Computed values

| Crystal | Symmetry | System | Method | Result |
|---|---|---|---|---|
| orthorhombic GdRu2Al10 | #63 | (100) face | DFT-r2SCAN | γ_surf 1.39 J/m2 |
| trigonal La9Pb3C2 | #164 | - | DFT-r2SCAN | mean atomic volume 29.8 A^3/atom |
| monoclinic NbW4 | #12 | - | DFT-r2SCAN | K0 289 GPa |
| sulvanite-type Cu3NbTe4 | - | - | DD-r2SCANH with spin-orbit coupling | calculated band-gap energy 1.58 eV |
| chalcopyrite-type ZnSnP2 | - | - | a model fitted to full electron-phonon transport (PBEsol, on bands fitted to HSE06's, with spin-orbit coupling) | peak directionally averaged thermoelectric power factor for holes, predicted by a model fit to full matrix elements 32 μW/(cm K²) |
| tetragonal Nb4ZnSi | #124 | (100) face | DFT-r2SCAN | γ_surf 2.42 J/m2 |
| orthorhombic Na2CdIn | #51 | - | DFT-r2SCAN | net spin moment 0.00 Bohr magnetons per atom |
| Zr3O2 | R-3c | (10-11) surface | DFT-r2SCAN | γ_surf 1.77 J/m2 |
| Cu10In7 | C2/m | (001) surface | DFT-r2SCAN | γ_surf 1.01 J/m2 |
| rhombohedral CdAlSbS | #160 | - | strained cells' levels (r2SCAN, without spin-orbit coupling) | electron DP constant 2.6 eV |
| triclinic Li2Se2 | #2 | (001) face | DFT-r2SCAN | ionization potential (IP) 5.10 eV |
| ScHfGe4 | Amm2 | - | isotropic Eliashberg theory in r2SCAN | superconducting Tc within the isotropic approximation to Eliashberg theory 0.0 K |
| orthorhombic Co5Ga6 | #71 | gap: HSE06, wavelength: 193, period: 100, width: 30, height: 150 | r2SCAN, with independent particles | film refractive index at 193 nm 2.26; k_film(193 nm) 2.74 |
| orthorhombic HoRhGe | #62 | - | linear response in r2SCAN | electron-phonon coupling constant 0.394 |
| tetragonal Th2Ge | #140 | - | DFT-r2SCAN | net spin moment 0.00 Bohr magnetons per atom |
| orthorhombic BiSc3O7 | #63 | - | DFT-HSE06 | calculated minimum vertical gap between the valence and conduction bands 3.53 eV; ρ 5.77 g/cm3; formation energy with respect to competing phases 153 meV/atom |